Relaxed structures from a DFT study of these cases:
- C on O's site with added H near the interface of amorphous HfO2 on amorphous In3GaZn2O8
- C on O's site near the interface of amorphous HfO2 on amorphous In3GaZn2O8

They can include metastable forms and reference structures, such as a clean host or a free molecule. Learned potentials proposed many of the starting structures, and made any amorphous part.

A periodic cell (CGa10HHf40In30O159Zn20, charge +7), relaxed in r2SCAN:
261
Lattice="11 0 0 0 11 0 0 0 26.6804" pbc="T T T"
O 7.92 0.935 -0.002
In 1.727 9.22 0.293
O 4.375 5.69 0.392
O 5.076 10.978 0.539
Ga 0.839 4.073 0.721
O 3.469 8.228 0.774
In 9.648 1.809 0.929
O 10.469 5.388 0.873
Zn 5.038 1.861 1.052
O 0.345 7.758 1.187
O 7 5.327 1.436
O 7.44 9.61 1.492
Zn 6.936 7.433 1.56
In 9.657 9.358 1.802
O 0.581 2.613 1.901
O 0.73 10.182 1.919
In 1.877 0.936 1.995
O 1.932 5.04 1.972
In 4.844 9.496 1.991
In 3.65 6.496 2.143
Zn 7.209 0.421 2.16
O 8.81 7.387 2.197
In 8.87 5.186 2.313
O 9.241 0.375 2.428
O 3.556 2.149 2.403
Zn 5.874 4.148 2.436
Ga 0.72 6.415 2.446
O 6.351 2.277 2.5
O 9.127 3.137 2.749
O 5.357 7.614 2.842
O 3.146 10.415 2.995
Zn 2.988 3.777 3.244
O 2.095 7.272 3.396
O 5.812 10.7 3.545
O 4.559 5.01 3.552
O 10.549 5.699 3.676
In 1.582 9.221 3.721
Zn 4.307 0.907 3.786
Zn 7.693 2.399 3.883
In 10.989 3.418 3.909
O 10.372 9.132 3.99
O 0.75 1.278 4.191
O 7.875 5.553 4.24
In 9.982 0.184 4.404
In 9.192 7.369 4.429
In 5.79 6.559 4.671
O 1.861 3.84 4.826
O 8.025 0.659 4.861
O 7.289 8.015 5.064
In 6.68 9.905 5.267
O 3.599 1.349 5.506
O 7.022 3.057 5.633
O 9.755 3.514 5.636
Ga 8.07 4.591 5.804
O 3.894 6.956 5.833
O 1.925 9.418 5.838
In 2.703 5.258 6.043
In 1.607 1.086 6.096
O 6.324 5.458 6.379
O 10.039 7.718 6.38
O 10.648 0.146 6.477
O 4.865 9.695 6.539
Ga 3.399 8.542 6.594
Zn 0.154 9.228 6.696
In 7.726 1.403 6.789
Zn 5.441 3.582 6.782
Ga 4.376 0.443 6.897
O 7.586 10.333 7.159
O 1.09 5.561 7.345
In 10.744 3.992 7.409
O 5.696 1.56 7.45
O 3.729 4.171 7.512
O 8.859 5.135 7.517
Ga 9.337 6.923 7.801
O 2.842 0.378 7.924
O 0.83 2.257 7.889
Zn 6.439 6.124 8.112
O 8.922 2.15 8.298
O 2.989 8.197 8.463
In 10.406 0.681 8.564
O 6.242 3.974 8.669
Zn 1.655 6.705 8.736
O 7.806 7.433 8.678
O 0.375 9.772 8.676
In 7.166 9.429 8.928
Zn 2.397 2.076 8.992
O 10.663 7.147 9.249
Zn 5.772 1.842 9.37
In 8.125 3.807 9.37
In 4.286 4.543 9.528
In 2.344 10 9.487
O 10.082 4.478 9.757
O 9.009 10.142 9.787
O 4.039 2.486 9.903
O 5.586 6.225 9.869
O 6.3 0.075 10.018
Ga 10.359 8.882 10.057
O 2.786 6.06 10.253
O 1.926 0.754 10.546
In 4.21 7.655 10.484
O 7.194 2.483 10.74
Ga 10.087 6.139 10.746
O 10.21 1.286 10.768
O 6.228 8.701 10.8
In 8.197 0.684 11.041
O 3.743 9.589 11.032
O 1.767 3.332 11.106
O 0.849 9.107 11.19
In 10.793 3.197 11.271
O 9.178 7.725 11.312
O 8.071 5.077 11.457
In 7.052 6.959 11.504
Ga 5.425 10.335 11.55
Zn 0.579 0.177 11.8
In 3.22 1.927 11.826
O 4.154 4.103 12.042
In 2.212 5.124 12.083
O 0.08 5.437 12.108
Zn 6.061 2.929 12.201
O 5.173 1.171 12.41
O 9.05 3.339 12.491
O 5.076 6.845 12.518
C 8.655 4.546 12.557
O 7.475 10.639 12.696
In 8.896 8.973 13.141
In 1.029 8.609 13.176
O 10.409 10.403 13.17
Ga 4.909 5.205 13.324
O 2.134 0.882 13.385
O 8.9 5.295 13.513
O 2.092 6.706 13.498
O 5.009 9.926 13.514
O 6.336 4.094 13.687
O 7.44 7.638 13.709
Zn 5.592 8.126 13.942
O 1.41 4.003 13.966
O 10.407 7.647 14.017
Hf 6.214 0.417 14.305
Hf 10.997 5.761 14.32
Zn 3.307 10.42 14.327
H 2.099 4.143 14.64
Zn 9.766 0.487 14.756
O 2.188 8.881 14.867
O 4.143 5.255 14.999
Hf 1.324 1.607 15.114
O 5.089 1.921 15.095
O 10.435 2.36 15.202
O 8.003 0.222 15.319
Zn 8.034 6.636 15.37
Hf 3.027 6.982 15.433
O 4.794 7.987 15.649
O 0.362 10.921 15.708
Hf 5.82 3.841 15.752
O 9.67 5.516 15.794
O 1.287 6.01 15.944
O 2.837 0.141 16.114
O 5.684 10.698 16.128
O 7.518 2.703 16.212
O 2.438 2.727 16.258
O 6.765 5.469 16.343
Hf 9.336 3.647 16.544
O 7.67 7.912 16.891
Hf 1.358 9.632 16.865
Hf 4.377 1.217 16.958
Hf 5.8 8.867 17.206
Hf 7.803 0.83 17.305
O 2.52 7.834 17.336
O 4.814 3.299 17.366
O 10.803 8.229 17.37
O 0.132 4.038 17.616
O 9.452 10.649 17.707
Hf 0.792 6.488 17.921
O 9.286 2.064 18.109
Hf 2.002 3.325 18.082
O 8.599 4.6 18.146
O 6.026 1.209 18.33
Hf 7.055 5.966 18.343
Hf 9.001 8.741 18.332
O 5.322 7.367 18.429
O 4.439 9.906 18.439
O 7.195 9.94 18.451
O 1.327 10.589 18.567
O 3.372 1.849 18.694
O 2.235 5.183 18.787
O 0.886 2.032 19.131
Hf 10.474 0.499 19.304
O 5.971 4.808 19.377
Hf 5.296 2.97 19.521
Hf 10.023 3.655 19.497
O 10.669 5.837 19.524
O 8.316 7.15 19.459
Hf 3.658 8.127 19.478
O 1.502 7.643 19.702
O 10.042 9.402 19.965
Hf 5.918 10.656 20.05
Hf 2.523 0.629 20.155
O 6.891 2.427 20.516
O 4.55 0.993 20.729
O 9.807 1.909 20.679
O 8.69 4.504 20.718
O 3.616 6.551 20.726
Hf 1.535 5.725 20.77
O 2.713 9.655 20.767
O 5.076 8.999 20.879
O 0.618 0.13 21.046
O 0.511 3.93 21.002
O 4.299 3.647 21.164
Hf 9.274 6.343 21.188
Hf 0.692 9.029 21.245
O 7.384 10.605 21.329
O 2.298 1.877 21.743
O 0.125 6.937 21.881
Hf 0.305 2.066 22.135
Hf 7.517 3.456 22.053
O 8.019 7.599 22.105
Hf 4.44 5.451 22.278
O 6.439 5.167 22.419
O 2.278 5.563 22.609
Hf 3.919 9.085 22.649
Hf 4.17 2.11 22.698
Hf 8.202 9.51 22.698
O 1.976 8.521 22.844
O 10.219 9.355 22.804
O 8.88 5.338 23.088
O 4.222 10.984 23.125
O 6.219 2.309 23.252
O 8.954 2.562 23.274
O 4.827 7.327 23.291
O 0.606 0.623 23.737
O 4.073 4.007 23.659
O 0.488 3.204 23.807
Hf 7.273 6.565 23.848
Hf 1.426 6.836 23.889
O 7.266 8.618 24.288
O 8.632 10.882 24.286
Hf 9.766 4.137 24.53
O 3.234 1.783 24.572
Hf 7.526 1.662 24.719
Hf 10.515 10.211 24.723
O 6.149 0.144 24.946
O 10.969 5.86 24.872
O 3.763 9.142 24.88
O 5.781 5.765 25.032
O 2.841 6.259 25.117
Hf 4.144 0.068 25.286
Hf 1.215 1.845 25.289
O 0.607 8.443 25.266
O 8.07 3.489 25.473
O 8.44 6.289 25.537
Hf 3.89 4.279 25.636
Hf 4.527 7.342 25.658
Hf 7.294 9.832 26.103
O 10.857 0.523 26.215
O 10.629 3.094 26.184
O 5.347 3.107 26.33
O 2.193 3.466 26.299
Zn 6.796 4.654 26.327
Hf 10.128 7.054 26.281
O 9.303 9.064 26.264
O 2.395 0.271 26.518
O 6.069 8.236 26.624

A periodic cell (CGa10HHf40In30O159Zn20, charge +7), relaxed in r2SCAN:
261
Lattice="11 0 0 0 11 0 0 0 26.6804" pbc="T T T"
O 7.925 0.942 0.014
In 1.754 9.221 0.286
O 4.39 5.69 0.398
O 5.085 10.987 0.558
Ga 0.851 4.069 0.717
O 3.497 8.238 0.802
In 9.668 1.799 0.934
O 10.493 5.4 0.883
Zn 5.085 1.869 1.067
O 0.362 7.77 1.193
O 7.016 5.317 1.462
O 7.437 9.619 1.51
Zn 6.966 7.428 1.557
In 9.699 9.356 1.809
O 0.605 2.604 1.893
O 0.789 10.191 1.946
In 1.94 0.948 1.975
O 1.951 5.027 1.984
In 4.922 9.511 2.024
Zn 7.244 0.422 2.196
In 3.691 6.498 2.153
O 8.831 7.4 2.225
In 8.896 5.192 2.325
O 3.602 2.167 2.433
Ga 0.753 6.42 2.441
O 9.272 0.361 2.457
Zn 5.903 4.149 2.498
O 6.376 2.273 2.559
O 9.158 3.143 2.769
O 5.401 7.615 2.858
O 3.224 10.447 3.008
Zn 3.011 3.791 3.263
O 2.136 7.253 3.408
O 4.583 5.028 3.598
O 5.898 10.707 3.646
O 10.585 5.696 3.674
In 1.688 9.219 3.719
Zn 4.386 0.93 3.813
Zn 7.749 2.398 3.922
In 0.03 3.446 3.909
O 10.461 9.125 4.014
O 0.785 1.352 4.205
O 7.9 5.593 4.26
In 10.075 0.175 4.411
In 9.239 7.383 4.444
In 5.866 6.605 4.69
O 1.919 3.845 4.888
O 8.149 0.715 4.972
O 7.354 8.076 5.118
In 6.851 9.987 5.384
O 3.678 1.346 5.555
O 7.092 3.098 5.673
O 9.801 3.589 5.656
Ga 8.118 4.656 5.842
O 2.107 9.354 5.825
O 4.045 6.965 5.909
In 2.834 5.288 6.049
In 1.652 1.235 6.104
O 10.88 0.06 6.437
O 6.364 5.468 6.409
O 10.071 7.661 6.379
Zn 0.362 9.037 6.603
Ga 3.544 8.542 6.683
O 5.052 9.702 6.697
Ga 4.458 0.433 6.945
In 7.832 1.556 6.891
Zn 5.566 3.614 6.896
In 10.852 4.242 7.325
O 1.231 5.772 7.264
O 7.981 10.468 7.33
O 5.79 1.536 7.522
O 3.786 4.11 7.592
O 8.879 5.206 7.553
O 1.053 2.574 7.843
Ga 9.353 7.006 7.877
O 2.889 0.499 7.953
Zn 6.479 6.255 8.085
In 10.115 0.169 8.367
O 9.167 2.088 8.435
Zn 2.936 2.488 8.379
O 3.001 8.303 8.508
O 7.794 7.615 8.607
O 0.31 9.399 8.602
O 6.338 3.911 8.761
Zn 1.606 6.791 8.817
In 7.197 9.565 9.032
O 10.586 7.038 9.363
In 2.178 10.147 9.436
Zn 5.943 1.919 9.505
In 8.281 3.856 9.463
O 10.393 4.393 9.631
In 4.431 4.582 9.713
O 5.53 6.34 9.733
O 4.105 2.449 9.92
In 0.331 2.617 10
O 9.095 10.23 9.994
O 6.415 0.158 10.131
O 0.686 0.601 10.092
O 2.784 6.09 10.243
Ga 10.351 8.788 10.212
In 4.155 7.785 10.428
O 6.124 8.724 10.741
O 7.419 2.477 10.83
Ga 9.987 5.958 10.837
O 3.692 9.844 10.895
O 8.251 5.356 10.957
O 1.823 3.145 11.228
O 0.874 9.164 11.292
In 8.334 0.636 11.441
In 7.07 6.971 11.381
O 9.173 7.859 11.407
Ga 5.457 10.379 11.573
O 9.996 2.132 11.706
In 3.471 2.11 11.943
Zn 0.594 0.099 12.015
O 4.138 4.216 11.994
In 2.103 5.026 11.992
O 0.275 6.053 12.142
Zn 6.648 3.045 12.446
O 5.131 6.88 12.416
O 5.325 1.31 12.487
C 9.504 2.858 12.701
O 7.223 10.437 12.758
O 9.908 10.697 12.918
O 9.993 3.975 12.955
In 1.085 8.062 12.996
O 2.083 0.834 13.192
O 8.512 2.315 13.327
Ga 4.831 5.304 13.314
In 8.913 8.889 13.261
O 2.518 6.599 13.426
O 4.838 9.934 13.465
O 7.415 7.553 13.725
O 6.302 4.285 13.777
Zn 5.569 8.161 13.853
O 1.477 3.946 13.982
O 10.395 7.541 14.111
Zn 3.117 10.272 14.224
Hf 6.101 0.384 14.32
Hf 10.896 5.535 14.266
H 2.201 4.18 14.59
Zn 9.584 0.628 14.683
O 2.037 8.749 14.796
Hf 1.288 1.558 15.012
O 4.087 5.184 15.032
O 5.001 1.934 15.124
O 10.465 2.345 15.334
O 9.291 5.244 15.331
O 7.875 0.201 15.375
Zn 7.817 6.584 15.371
Hf 2.998 6.939 15.44
O 0.246 10.844 15.463
O 4.765 7.943 15.589
Hf 5.685 3.859 15.782
O 1.145 5.992 15.86
O 2.704 0.085 15.998
O 5.495 10.646 16.105
O 2.395 2.607 16.235
O 7.404 2.696 16.281
O 6.609 5.471 16.44
Hf 9.222 3.589 16.526
Hf 1.184 9.606 16.74
Hf 4.23 1.188 16.916
O 7.598 7.889 16.906
Hf 5.723 8.843 17.175
Hf 7.714 0.828 17.325
O 2.417 7.821 17.307
O 4.645 3.318 17.395
O 10.699 8.175 17.353
O 0.085 4.112 17.559
O 9.4 10.643 17.688
Hf 0.75 6.462 17.893
Hf 1.954 3.321 18.02
O 9.208 2.068 18.124
O 8.615 4.69 18.083
O 5.905 1.193 18.293
Hf 8.932 8.736 18.329
Hf 6.992 5.966 18.383
O 5.246 7.35 18.419
O 4.368 9.877 18.441
O 7.12 9.942 18.428
O 1.23 10.611 18.453
O 3.275 1.817 18.682
O 2.195 5.172 18.764
O 0.797 2.087 19.091
Hf 10.422 0.505 19.265
O 5.949 4.755 19.401
Hf 5.213 2.934 19.498
Hf 10.011 3.675 19.467
O 10.642 5.836 19.533
O 8.267 7.162 19.485
Hf 3.586 8.125 19.456
O 1.456 7.634 19.696
O 9.998 9.4 19.952
Hf 5.853 10.643 20.033
Hf 2.457 0.611 20.134
O 6.821 2.361 20.489
O 4.481 0.979 20.717
O 9.762 1.925 20.669
O 8.641 4.497 20.683
O 3.578 6.54 20.717
O 2.648 9.651 20.743
Hf 1.508 5.723 20.761
O 5.013 8.989 20.871
O 0.565 0.133 21.007
O 0.467 3.935 21.01
O 4.253 3.631 21.162
Hf 9.248 6.331 21.183
Hf 0.64 9.019 21.231
O 7.318 10.567 21.325
O 2.254 1.86 21.73
O 0.101 6.937 21.88
Hf 7.48 3.411 21.999
Hf 0.26 2.068 22.113
O 7.998 7.593 22.115
Hf 4.423 5.439 22.257
O 6.426 5.141 22.414
O 2.259 5.554 22.607
Hf 3.892 9.073 22.642
Hf 4.133 2.097 22.683
Hf 8.167 9.506 22.702
O 1.949 8.522 22.839
O 10.188 9.358 22.802
O 8.879 5.342 23.08
O 4.21 10.97 23.128
O 6.192 2.291 23.243
O 8.916 2.56 23.263
O 4.799 7.319 23.288
O 0.582 0.62 23.728
O 4.061 4.003 23.656
O 0.457 3.196 23.8
Hf 7.271 6.548 23.843
Hf 1.427 6.831 23.885
O 7.252 8.607 24.301
O 8.613 10.878 24.3
Hf 9.746 4.141 24.521
O 3.213 1.771 24.56
Hf 7.507 1.674 24.717
Hf 10.504 10.208 24.715
O 10.97 5.855 24.87
O 3.749 9.141 24.898
O 6.144 0.143 24.96
O 5.78 5.765 25.037
O 2.841 6.264 25.13
Hf 4.142 0.07 25.287
Hf 1.2 1.85 25.271
O 0.603 8.444 25.271
O 8.06 3.493 25.477
O 8.449 6.282 25.538
Hf 3.896 4.284 25.63
Hf 4.532 7.347 25.666
Hf 7.298 9.838 26.112
O 10.861 0.517 26.215
O 10.624 3.102 26.187
O 5.351 3.1 26.326
O 2.196 3.467 26.285
Zn 6.791 4.657 26.344
Hf 10.139 7.053 26.278
O 9.304 9.062 26.284
O 2.405 0.279 26.526
O 6.083 8.231 26.638

A periodic cell (CGa10HHf40In30O159Zn20, charge +7), relaxed in HSE06:
261
Lattice="11 0 0 0 11 0 0 0 26.6804" pbc="T T T"
In 1.734 9.22 0.294
O 4.374 5.738 0.389
O 5.063 0 0.574
Ga 0.838 4.06 0.724
O 3.484 8.265 0.791
In 9.673 1.788 0.935
O 10.489 5.405 0.88
Zn 5.067 1.872 1.094
O 0.341 7.777 1.186
O 7.042 5.338 1.449
O 7.458 9.626 1.492
Zn 6.956 7.45 1.57
In 9.684 9.358 1.809
In 1.936 0.939 1.948
O 0.608 2.589 1.897
O 0.77 10.194 1.942
O 1.945 5.034 1.968
In 4.88 9.521 2.022
In 3.684 6.519 2.145
Zn 7.232 0.415 2.201
In 8.899 5.201 2.334
O 8.825 7.415 2.252
Zn 5.913 4.153 2.444
Ga 0.742 6.418 2.423
O 9.267 0.364 2.452
O 3.578 2.153 2.453
O 6.393 2.279 2.556
O 9.17 3.157 2.777
O 5.379 7.636 2.856
O 3.182 10.439 3.008
Zn 3.014 3.809 3.249
O 2.122 7.278 3.359
O 4.598 5.039 3.545
O 5.861 10.699 3.633
O 10.579 5.708 3.661
In 1.647 9.218 3.713
Zn 4.335 0.907 3.831
Zn 7.751 2.405 3.933
In 0.027 3.457 3.919
O 10.438 9.142 4.028
O 0.727 1.372 4.253
O 7.9 5.58 4.271
In 10.041 0.181 4.412
In 9.217 7.385 4.445
In 5.848 6.579 4.675
O 1.917 3.88 4.864
O 8.122 0.692 4.959
O 7.32 8.057 5.082
In 6.794 9.953 5.359
O 3.622 1.326 5.572
O 7.115 3.077 5.709
O 9.816 3.623 5.659
Ga 8.119 4.643 5.85
O 2.048 9.333 5.813
O 4.003 6.935 5.892
In 1.617 1.188 6.115
In 2.807 5.263 6.082
O 6.35 5.457 6.404
O 10.05 7.643 6.378
O 10.828 0.064 6.471
Ga 3.494 8.52 6.649
Zn 0.3 9.057 6.612
O 4.97 9.689 6.624
Ga 4.43 0.412 6.944
In 7.791 1.485 6.891
Zn 5.577 3.606 6.918
O 1.214 5.716 7.302
O 7.806 10.415 7.267
In 10.829 4.203 7.351
O 5.745 1.528 7.526
O 3.777 4.095 7.607
O 8.864 5.192 7.571
O 1.019 2.534 7.883
Ga 9.352 6.985 7.88
O 2.87 0.478 7.966
Zn 6.491 6.27 8.068
In 10.237 0.273 8.441
O 9.113 2.066 8.41
Zn 2.933 2.466 8.372
O 2.991 8.286 8.492
O 7.804 7.617 8.609
O 0.325 9.429 8.625
O 6.329 3.887 8.787
Zn 1.611 6.774 8.822
In 7.225 9.569 9.035
O 10.589 7.046 9.361
In 2.197 10.126 9.445
Zn 5.924 1.902 9.513
In 8.271 3.837 9.466
O 10.378 4.371 9.633
In 4.437 4.571 9.711
O 5.528 6.328 9.715
O 4.085 2.451 9.938
O 9.114 10.268 9.96
O 6.418 0.145 10.144
O 0.722 0.636 10.113
In 0.37 2.659 10.076
O 2.805 6.085 10.247
Ga 10.354 8.802 10.204
In 4.173 7.77 10.396
O 6.137 8.712 10.723
O 7.43 2.464 10.836
Ga 9.992 5.962 10.826
O 8.258 5.369 10.931
O 3.706 9.802 10.876
O 1.845 3.175 11.289
O 0.863 9.171 11.309
In 8.328 0.63 11.439
In 7.075 6.968 11.357
O 9.168 7.876 11.386
Ga 5.467 10.354 11.573
O 10 2.128 11.716
Zn 0.594 0.098 12.034
In 3.489 2.131 11.966
O 4.159 4.225 11.998
In 2.137 5.06 12.009
O 0.282 6.045 12.129
O 5.166 6.866 12.41
O 5.324 1.316 12.501
Zn 6.652 3.021 12.459
C 9.508 2.853 12.704
O 7.225 10.441 12.754
O 9.897 10.689 12.918
O 9.993 3.966 12.953
In 1.088 8.066 13
O 2.09 0.845 13.2
In 8.922 8.879 13.242
O 8.522 2.313 13.324
Ga 4.864 5.3 13.317
O 2.526 6.624 13.418
O 4.847 9.932 13.451
O 7.434 7.565 13.732
O 6.314 4.27 13.789
Zn 5.583 8.156 13.846
O 1.483 3.984 13.989
O 10.402 7.542 14.087
Zn 3.133 10.269 14.235
Hf 6.105 0.378 14.324
Hf 10.907 5.537 14.257
H 2.196 4.204 14.608
Zn 9.585 0.616 14.692
O 2.041 8.752 14.79
Hf 1.296 1.542 15.025
O 4.103 5.197 15.023
O 5.027 1.933 15.136
O 10.476 2.333 15.335
O 9.312 5.239 15.329
O 7.869 0.212 15.389
Zn 7.839 6.588 15.376
Hf 3.005 6.945 15.434
O 0.255 10.834 15.464
O 4.771 7.947 15.584
Hf 5.701 3.861 15.791
O 1.151 6.006 15.853
O 2.708 0.089 16
O 5.481 10.638 16.098
O 2.403 2.601 16.237
O 7.419 2.706 16.297
O 6.625 5.473 16.441
Hf 9.243 3.59 16.53
Hf 1.197 9.601 16.745
Hf 4.24 1.196 16.918
O 7.607 7.887 16.921
Hf 5.73 8.842 17.177
Hf 7.723 0.84 17.335
O 2.419 7.822 17.295
O 4.652 3.31 17.394
O 10.707 8.181 17.359
O 0.099 4.11 17.559
O 9.399 10.651 17.7
Hf 0.763 6.468 17.892
Hf 1.965 3.32 18.019
O 9.227 2.073 18.123
O 8.638 4.696 18.078
O 5.911 1.191 18.296
Hf 8.939 8.744 18.335
Hf 7.011 5.966 18.383
O 5.26 7.351 18.42
O 7.123 9.945 18.421
O 1.238 10.618 18.449
O 4.386 9.863 18.451
O 3.287 1.821 18.685
O 2.2 5.172 18.757
O 0.815 2.088 19.092
Hf 10.439 0.509 19.264
O 5.962 4.747 19.378
Hf 5.226 2.933 19.508
Hf 10.027 3.676 19.468
O 10.659 5.835 19.533
O 8.287 7.164 19.486
Hf 3.61 8.117 19.474
O 1.476 7.629 19.692
O 10.014 9.409 19.949
Hf 5.852 10.634 20.03
Hf 2.467 0.615 20.136
O 6.829 2.372 20.498
O 4.489 0.974 20.715
O 9.785 1.927 20.665
O 8.65 4.496 20.676
O 3.586 6.524 20.718
O 2.654 9.652 20.741
Hf 1.52 5.724 20.755
O 5.012 8.983 20.879
O 0.581 0.137 21.002
O 0.478 3.937 21.007
O 4.279 3.63 21.177
Hf 9.263 6.324 21.179
Hf 0.652 9.022 21.226
O 7.321 10.544 21.311
O 2.268 1.863 21.731
O 0.115 6.939 21.872
Hf 7.483 3.427 22.006
Hf 0.276 2.072 22.109
O 8.022 7.585 22.118
Hf 4.42 5.44 22.278
O 6.426 5.154 22.417
O 2.262 5.555 22.603
Hf 4.145 2.098 22.694
Hf 3.893 9.084 22.652
Hf 8.177 9.499 22.692
O 1.954 8.525 22.834
O 10.198 9.359 22.796
O 8.877 5.327 23.067
O 4.222 10.98 23.136
O 6.203 2.295 23.248
O 8.917 2.564 23.262
O 4.792 7.327 23.283
O 0.582 0.626 23.723
O 4.067 4 23.672
O 0.447 3.193 23.803
Hf 7.278 6.549 23.837
Hf 1.43 6.835 23.874
O 7.262 8.606 24.29
O 8.62 10.867 24.285
Hf 9.74 4.147 24.525
O 3.214 1.764 24.569
Hf 7.529 1.665 24.704
Hf 10.513 10.209 24.707
O 10.978 5.859 24.862
O 3.757 9.15 24.882
O 6.149 0.153 24.977
O 5.782 5.786 25.035
O 2.848 6.274 25.113
Hf 4.145 0.071 25.295
Hf 1.196 1.857 25.264
O 0.611 8.447 25.269
O 8.046 3.492 25.457
O 8.469 6.268 25.514
Hf 3.874 4.317 25.641
Hf 4.536 7.365 25.663
Hf 7.315 9.837 26.102
O 10.864 0.521 26.2
O 10.611 3.099 26.194
O 2.178 3.477 26.276
Zn 6.79 4.665 26.335
Hf 10.146 7.054 26.266
O 9.315 9.057 26.273
O 5.309 3.169 26.41
O 2.396 0.265 26.528
O 6.083 8.253 26.631
O 7.95 0.943 26.673
